{"formula": "Ag₂SnP₂", "sg": "P3̄m1", "xc": "PBEsol", "volume per atom [A^3/atom]": 19.1}